First-principles data

Compound	Case	Method	Remark	out-of-plane IR intensity per cell [km/mol]
(0001)-oriented β-Si3N4 with 6.0 OH and 6.0 NH surface species per nm²	band of the N-H stretch of hydrogen-bonded NH bonded to two Si (one mode per cell) at the reacting site after the step O-H* + HfCl4 → O-HfCl3* + HCl, cell area 1.5 nm²	rev-vdW-DF2	not checked against measurements; the product may have lower forms	27
hydroxylated α-cristobalite SiO2(101) (single silanols, 4.9 OH/nm²)	band of the antisymmetric N-C stretch of CH2 bonded to C and N (mixed with the rock of CH3 bonded to C; one mode per cell) at the reacting site after the step O-H* + SiMe3(NEt2) → O-SiMe2(NEt2)* + CH4, cell area 1.6 nm²	rev-vdW-DF2	not checked against measurements; the product may have lower forms	0.0